* LiSmSe2 in R-3m: PET-OMat-S (machine-learned potential) Hill shear modulus 22.20 GPa, polycrystalline Young's modulus (Hill) 56.12 GPa, elastic stiffness constant C11 87.01 GPa, elastic stiffness constant C12 26.16 GPa, elastic stiffness constant C13 19.59 GPa, elastic stiffness constant C33 59.46 GPa
* Ti8Fe6IrRh in I4/mmm: PET-OMat-S (machine-learned potential) Hill shear modulus 70.41 GPa, polycrystalline Young's modulus (Hill) 187.0 GPa, elastic stiffness constant C11 270.6 GPa, elastic stiffness constant C12 119.3 GPa, elastic stiffness constant C13 146.4 GPa, elastic stiffness constant C33 269.0 GPa